DFT results

DFT-PBE predicts that CMgNi3 (space group Pm-3m) has a formation energy per atom of -0.14 eV/atom.

hybrid DFT (HSE06) predicts that Be2H5K (space group C2) has a formation energy per atom of -0.21 eV/atom.

r2SCAN+U predicts that CoF6K2Ni (space group P4/mmm) has a formation energy per atom of -2.68 eV/atom.

hybrid DFT (HSE06) predicts that LuO3Sc (space group Ibca) has a computed E_gap of 5.66 eV.

r2SCAN+rVV10 predicts that HgO (space group R-3) has a net spin moment of 0.00 μ_B/atom.

As measured, RhSe2 (pyrite, Pa-3) has a density of 8.03 g/cm³ (powder, experimental density). DFT (r2SCAN) gives RhSe2 (space group P-3m1) a theoretical density of 7.28 g/cm3, a cohesive energy of 3.94 eV/atom and a density of states at the Fermi level of 0.70 per eV per atom.

r2SCAN+U gives Ag3F14Ti2 (space group P-1) a V/N of 17.0 A^3/atom.

DFT-PBE gives Ga2LiNi (space group Fm-3m) a net spin moment of 0.00 μ_B/atom.

hybrid DFT (HSE06) gives IIn (space group Fm-3m) a computed direct gap Eg^dir of 1.73 eV.

DFT (r2SCAN) gives Re4SiV3 (space group Im-3m) a V/N of 13.6 A^3/atom.

DFT (r2SCAN) gives Na2O3Pb (space group C2/m) a bulk modulus K of 78 GPa.

hybrid DFT (HSE06) gives K2MoO4 (space group Fd-3m) a computed E_gap of 6.14 eV.